Relaxed structures from a DFT study of the reaction MoO2I2* → MoOI2* + O* on Mo(110) precovered with 10.7 O per nm²

They can include metastable forms and reference structures, such as a clean host or a free molecule. Learned potentials proposed many of the starting structures, and made any amorphous part.

A slab (Mo64O12), relaxed in rev-vdW-DF2 with the first 32 atoms held:
76
Lattice="10.9074 0 0 -3.6358 10.2836 0 0 0 25" pbc="T T F"
Mo 0 0 6
Mo 2.727 0 6
Mo 5.454 0 6
Mo 8.181 0 6
Mo -0.909 2.571 6
Mo 1.818 2.571 6
Mo 4.545 2.571 6
Mo 7.272 2.571 6
Mo -1.818 5.142 6
Mo 0.909 5.142 6
Mo 3.636 5.142 6
Mo 6.363 5.142 6
Mo -2.727 7.713 6
Mo 0 7.713 6
Mo 2.727 7.713 6
Mo 5.454 7.713 6
Mo 0.909 1.285 8.226
Mo 3.636 1.285 8.226
Mo 6.363 1.285 8.226
Mo 9.089 1.285 8.226
Mo 0 3.856 8.226
Mo 2.727 3.856 8.226
Mo 5.454 3.856 8.226
Mo 8.181 3.856 8.226
Mo -0.909 6.427 8.226
Mo 1.818 6.427 8.226
Mo 4.545 6.427 8.226
Mo 7.272 6.427 8.226
Mo -1.818 8.998 8.226
Mo 0.909 8.998 8.226
Mo 3.636 8.998 8.226
Mo 6.363 8.998 8.226
Mo -0.878 2.549 10.434
Mo 1.833 2.546 10.442
Mo -3.608 10.278 10.442
Mo -0.873 10.258 10.428
Mo 4.561 2.543 10.485
Mo 7.31 2.544 10.486
Mo -1.78 5.114 10.486
Mo 0.919 5.125 10.469
Mo 3.65 5.129 10.482
Mo 6.398 5.117 10.496
Mo -2.695 7.707 10.485
Mo 0.019 7.703 10.477
Mo 2.733 7.708 10.483
Mo 5.47 7.704 10.482
Mo 1.834 10.269 10.477
Mo 4.564 10.28 10.469
Mo 0.958 1.251 12.55
Mo 6.452 1.211 12.726
Mo 9.209 1.16 12.665
Mo 3.659 1.314 12.684
Mo 8.366 3.725 12.723
Mo 0.158 3.786 12.665
Mo 5.599 3.806 12.723
Mo 2.847 3.874 12.652
Mo 7.367 6.306 12.723
Mo -0.809 6.368 12.727
Mo 1.904 6.422 12.725
Mo 4.639 6.361 12.744
Mo 3.67 8.919 12.726
Mo 6.386 8.88 12.652
Mo -1.837 8.966 12.684
Mo 0.89 9.012 12.759
O 7.852 0.311 13.871
O 4.953 0.386 13.886
O 4.102 2.928 13.863
O 6.948 2.857 13.881
O 0.506 5.347 13.871
O 5.959 5.427 13.927
O 8.712 5.352 13.881
O 3.211 5.455 13.896
O 5.018 8.01 13.896
O 7.697 8.01 13.862
O -0.53 8.056 13.886
O 2.242 8.056 13.92
